First-principles data

With r2SCAN+rVV10, we obtain for Li/Si co-substituted wurtzite AlN with cation-site fractions of 4.17% Li and 8.33% Si (stress-free, Al42Si4Li2N48 SQS supercell, one configuration, monodomain) (remark: not checked against measurements) a piezoelectric constant e33 of 1.49 C/m², a piezoelectric constant e31 of -0.57 C/m², a piezoelectric constant e15 of -0.30 C/m² and a piezoelectric constant e31,f of a clamped film of -0.99 C/m².

Calculations on the reaction O-H* + Ru(EtCp)(dmpd) → O-Ru(EtCp)* + Hdmpd (Ru(EtCp)(dmpd) = (2,4-dimethylpentadienyl)(ethylcyclopentadienyl)ruthenium) at a full inhibitor layer of (dimethylamino)trimethylsilane (bound by SiMe3(NMe2) + H* → SiC3H9* + C2H7N; 2.8 per nm²) on a-SiO2 (4.1 OH/nm²) (A = 1.45 nm², P = 10 Pa) with transition-state theory on ωB97M-V//r2SCAN+rVV10 (remark: not checked against measurements; from a constrained structure, not a true saddle; one patch of a glass that a learned potential made; the slab has a lower form; with estimated vibrations) yield a Arrhenius activation energy of the reaction from the adsorbed state (250 °C) of 2.67 eV, a log10 of the rate constant of the reaction from the adsorbed state in s⁻¹ (250 °C) of -12.4, a log10 of the reverse rate constant in s⁻¹ (250 °C) of 7.3 and a log10 of the reaction probability per collision (250 °C) of -25.2.

Calculations on the reaction Cl(g) + H* → HCl(g) (abstraction by a radical) at a surface Si atom on Si(001) surface with a 2×1 surface unit cell and H termination (surface supercell of 2.36 nm²) with r2SCAN+rVV10 (remark: not checked against measurements; an electron probably moves on adsorption; other bonds change too; the surface has already gained unpaired spins) yield an adsorption energy before reaction (negative if bound) of -1.78 eV.

Calculations on the aqueous reaction HF + H16Si10 (SMILES [SiH2]1[SiH]2[SiH2][SiH]3[SiH2][SiH]1[SiH2][SiH]([SiH2]2)[SiH2]3) → H17FSi10 (SMILES F[SiH]1[SiH2][SiH]2[SiH2][SiH]([SiH3])[SiH2][SiH]([SiH2]1)[SiH2]2) (undissociated molecules at 1 mol/L in pure water, no explicit solvent) with PBE0-D3(BJ)/SMD//B3LYP-D4 (remark: checked against only a few measurements; the continuum hydrates HF too weakly) yield a Gibbs energy of reaction at 25 °C of -34.9 kJ/mol.

With RPBE ΔSCF on r2SCAN+rVV10 geometries, we obtain for a surface Si atom (bonded to 4 Ni and Si, and to Cl and Mo of the adsorbate; 0.1 Å above the adsorbate-free surface's top heavy atom) beside intact adsorbed MoO2Cl2 on bare Pnma-NiSi(010) (shortest cell edge along b) (surface coverage 0.89 nm⁻²) (remark: its lab check passed, but had no case like this; the thin slab distorts; the surface is metastable, as it has a lower form) a core-level Si 2p3/2 binding energy (from the Fermi level, calibrated to one measured line) of 100.07 eV and a core-level Si 2p3/2 binding-energy shift (relative to the substrate's own line) of 0.40 eV.

Calculations on MoOCl4* + SiH3* -> MoOCl3* + SiH3Cl* on Si-terminated Mo5Si3 (110) with optB88-vdW//rev-vdW-DF2 (remark: this method puts whole depositions too far uphill; a bond is so stretched that an adsorbate may be little more than its pieces) yield a reaction energy (each species adsorbed separately) of -0.28 eV.

Calculations on the reaction 1/2 Cl2(g) → Cl(surface) on initially bare Cu(100), after adsorbing 15.8 Cl per nm² (1.01 nm² cell) with RPBE//r2SCAN+rVV10 (remark: r2SCAN+rVV10 missed its lab check; a rebuilt layer, which a real surface needn't reach) yield a mean reaction energy (from zero up to this coverage) of -1.07 eV and a mean reaction energy (from 11.8 per nm² up to this coverage) of -0.63 eV.

Calculations on the (111) coherent twin boundary in Pt (space group Fm-3m, No. 225) (εxx = εyy = +2%, with x and y in the plane) with LDA on r2SCAN geometries (remark: not checked against measurements) yield a fault energy of 195 mJ/m².

With ωB97M-V/SMD//B3LYP-D4, we obtain for the aqueous cleavage of the Si-O bond of SiF2-O in the ring SiF2O(SiH2O) (a cluster model of strained SiO2) by acid hydrolysis with H3O⁺ (3 extra explicit H2O, [etchant] = 1 M, associative pathway) (remark: this method missed its lab check; no saddle was found, so a constrained structure stands in for it; probably too high, as the hydronium must stay beside the bond) a Gibbs energy of the first transition state relative to the separated reactants (Si-O forms, 25 °C) of 37.3 kJ/mol.

Calculations on w-ZnO:Mg with Mg at 33.3% of cation sites ((0001) film, -3% epitaxial strain, one Zn32Mg16O48 SQS supercell) with r2SCAN+rVV10 (remark: this method missed its lab check) yield an optical permittivity perpendicular to c of 3.63 and an optical permittivity along c of 3.78.

With PBE0-D3(BJ)/SMD//B3LYP-D4 with 12 explicit outer waters, we obtain for the reaction [Y(OH)3(H2O)4](aq) ⇌ [Y(OH)4(H2O)2]⁻(aq) + H2O + H⁺(aq) (remark: the same calculation in ωB97M-V/SMD missed its lab check; the method's mean absolute error on like measurements is 2.2 log units) a pKa at 25 °C of 9.5.

Calculations on the gas-phase reaction Ir(EtCp)(CO)2 → Ir(EtCp)(CO) + CO with a collision-limit estimate on r2SCAN-D4//PBE0-D3(BJ) with Lindemann falloff (remark: not checked against measurements; a ground state's spin is unsure; the products need a change of spin) yield a log10 of an upper bound on the rate constant in s⁻¹ (300 °C, in 100 Pa of N2) of -8.2.